triclinic ordered SeIBr0.25Cl0.75 (P1); r²SCAN+D3(BJ); cell volume per atom 36.8 Å³/atom
rhombohedral TaNbMoP3 (R3); PET-MAD-S 1.6 (machine-learned potential); formation energy per atom -0.92 eV atom⁻¹
Cd2Sn2As2PSb (C2); PBEsol; G_Hill 23.20 GPa; modulus of elasticity (Hill average) 60.79 GPa; maximum phonon frequency at Γ (simulation cell) 311.4 cm^-1; energy of mixing ΔE_mix (reference states: Cd2Sn2As3Sb and Cd2Sn2P3Sb, both in space group C2) -3.223 meV per atom; Poisson's ratio (Voigt–Reuss–Hill average) 0.310; polycrystalline longitudinal sound velocity 3.896 km s⁻¹
MoSeTe (P-3m1); rVV10 (remark: without LO-TO splitting); highest Γ-point phonon frequency 271 cm^-1